CaHgSn (P6<sub>3</sub>/mmc) was studied in DFT-r2SCAN, where its crystallographic density D<sub>x</sub> equals 7.26 g/cm³, its formation energy ΔE<sub>cp</sub> relative to the most competing phases equals 75 meV atom⁻¹, its cohesive energy equals 2.46 eV per atom and its DOS(E<sub>F</sub>) equals 0.20 per eV per atom.
TaSCl3 (Immm) was studied in DFT-PBE, where its calculated minimum vertical gap between the valence and conduction bands equals 0.94 eV.
Within DFT-PBE, YPdAs (P-62m) is found to have an E<sub>f</sub> of -1.20 eV per atom.
Li<sub>5</sub>Lu<sub>5</sub>Mg<sub>2</sub>O<sub>12</sub> (I-4m2) was studied in r2SCANh, where its cell volume per atom equals 11.3 Å³/atom.
Within DFT-PBE, TiAl2Si (I-4m2) is found to have a B<sub>0</sub> of 117 GPa.
Li<sub>3</sub>Mn<sub>2</sub>OsO<sub>6</sub> (C2/m) was studied in DFT-HSE06, where its E<sub>g</sub> (HSE06) equals 1.08 eV.
Within r2SCAN+U, Co2(PO4)F (C2/m) is found to have a crystallographic density D<sub>x</sub> of 3.80 g/cm³ and a formation energy ΔE<sub>cp</sub> relative to the most competing phases of 44 meV atom⁻¹.
Within r2SCAN+rVV10, europium oxyhydroxide (P2<sub>1</sub>/m) is found to have a calculated minimum vertical gap between the valence and conduction bands of 0.35 eV.
Within DFT-PBE, Cs<sub>2</sub>CuMnCl<sub>6</sub> (I4/mmm) is found to have an E<sub>f</sub> of -1.38 eV per atom.
Ta<sub>2</sub>VSiC (Cmcm) was studied in DFT-r2SCAN, where its crystallographic density D<sub>x</sub> equals 11.23 g/cm³, its formation energy ΔE<sub>cp</sub> relative to the most competing phases equals 42 meV atom⁻¹, its cohesive energy equals 7.23 eV per atom and its DOS(E<sub>F</sub>) equals 0.44 per eV per atom.
Within HSEsol, zinc-blende AlP (F-43m) is found to have an E<sub>f</sub> of -0.71 eV per atom. As measured, AlP (F-43m) has a formation enthalpy of -39.8 kcal/mol, or -0.863 eV/atom (298 K).
Ni<sub>2</sub>Be<sub>5</sub> (P6/mmm) was studied in DFT-r2SCAN, where its shear modulus of elasticity equals 98 GPa and its E equals 244 GPa.
BaRhTeF (P4/nmm) was studied in DFT-r2SCAN, where its crystallographic density D<sub>x</sub> equals 7.00 g/cm³, its formation energy ΔE<sub>cp</sub> relative to the most competing phases equals 120 meV atom⁻¹, its cohesive energy equals 4.73 eV per atom and its DOS(E<sub>F</sub>) equals 0.57 per eV per atom.
K<sub>3</sub>CrF<sub>6</sub> (R-3) was studied in r2SCAN+U, where its E<sub>f</sub> equals -3.12 eV per atom. Measurements on K3CrF6 (phase not stated) find a formation enthalpy of -2977 kJ/mol.
PbSn(BO<sub>3</sub>)<sub>2</sub> (R-3) was studied in DFT-r2SCAN, where its calculated E<sub>gap</sub> equals 4.04 eV.
Na<sub>4</sub>MnFeO<sub>6</sub> (C2) was studied in r2SCAN+U, where its crystallographic density D<sub>x</sub> equals 3.92 g/cm³.
Within r2SCAN+rVV10, stannic oxide (I4/m) is found to have an E<sub>f</sub> of -1.82 eV per atom. Experimentally, SnO2 (P42/mnm) has a formation enthalpy of -577.6 kJ/mol (298 K).
Ba<sub>2</sub>ScVO<sub>6</sub> (R-3m) was studied in r2SCAN+rVV10, where its cell volume per atom equals 13.7 Å³/atom.
Within DFT-HSE06, Na<sub>3</sub>AcCl<sub>6</sub> (P2<sub>1</sub>/c) is found to have a cell volume per atom of 28.7 Å³/atom.
Within DFT-PBE, GdTiSi (P4/nmm) is found to have a total magnetic moment per atom of 2.36 μB/atom.
Pd<sub>3</sub>TeO<sub>6</sub> (P-3m1) was studied in HSE06+D3, where its cell volume per atom equals 13.5 Å³/atom.
Within r2SCAN+rVV10, PbHf(PO4)2 (C2/m) is found to have a crystallographic density D<sub>x</sub> of 5.77 g/cm³, a formation energy ΔE<sub>cp</sub> relative to the most competing phases of 19 meV atom⁻¹ and a cohesive energy of 6.01 eV per atom.
Fe3CoB2 (Fmm2) (double counting: fixed, kelvin: 600) was studied in PBEsol+DMFT at 600 K with a fixed double counting, where its magnetic-ion contribution to the states at the poorer edge of the DMFT gap (0 if there is no gap or a wide band sets it) equals 0.0 %.
Pt5Si2 (Immm) was studied in DFT-r2SCAN, where its cell volume per atom equals 15.8 Å³/atom.